Computed values

Task: estimate the GGA-PBEsol result for the (100) surface of CaPdAgSi2 in I-4m2 (10.5 Å film).
Answer: calculated band gap E_g 0.00 eV

Task: estimate the r²SCAN+D3(BJ)-ATM result for the (100) surface plane of AgAu₂GeSr in Imm2 (8.8 Å film).
Answer: surface energy γ 1.00 J/m^2

Q: What does WC give for Co₄Fe₆NiPd in P4mm?
A: The near-Fermi-level density of states (DOS, window half-width ≈ 0.4 eV) is 0.884 states/eV per atom, the spin polarization near E_F is -66.57 % and the max. atomic spin moment m_s is 2.850 Bohr magnetons.

Q: What does PET-OMat-S (machine-learned potential) give for Pd_Au in AgAuMg₂ in Fm3̄m (1 in 16)?
A: The energy of substitution is -0.20 eV.

Q: What does r2SCAN meta-GGA give for Br_Se (next to 2 Cu and 2 Rh) in Cu₂RhSe₄ in P2/m (1 in 16)?
A: The near-Fermi-level density of states (DOS, window half-width ≈ 0.4 eV) is 0.453 states/eV per atom.

Q: What does MGGAC give for Nb_V (site 2 of 3) in Ba₅O₁₄V₅ in P3̄m1 (1 in 5)?
A: The near-Fermi-level density of states (DOS, window half-width ≈ 0.4 eV) is 0.269 states/eV per atom, the spin polarization near E_F is 92.72 %, the net magnetic moment of the simulation cell (spin only) is 5.033 Bohr magnetons and the max. atomic spin moment m_s is 1.994 Bohr magnetons.

Task: estimate the HISS result for Baᵢ (q = 0) in Au₂BaGeSn in P4/nmm (30-atom cell).
Answer: near-Fermi-level density of states (DOS, window half-width ≈ 0.4 eV) 0.311 states/eV per atom

Q: What does HSE06 hybrid DFT give for Hf₃S in I4̄?
A: The calculated band gap E_g is 0.00 eV.

Task: estimate the vdW-DF2 result for Ru₂Si₂Zr in I4/mmm (remark: doubtful: it includes the strain energy of another functional's geometry).
Answer: heat of formation -0.51 eV/atom

Q: What does HSE06 hybrid DFT give for BaCuSbTe₃ in P2₁/m (remark: doubtful: it includes the strain energy of another functional's geometry)?
A: The heat of formation is -0.76 eV/atom.

Task: estimate the PET-OMat-S (machine-learned potential) result for AgZnCdAlS4 in I-4.
Answer: isotropic aggregate V_S 2.388 km/s and elastic Debye temperature θ_D 283.4 K

Task: estimate the GGA-PBEsol result for Fe substituting for Co in CoPt3 in Pm-3m (1 in 8).
Answer: energy of substitution -0.45 eV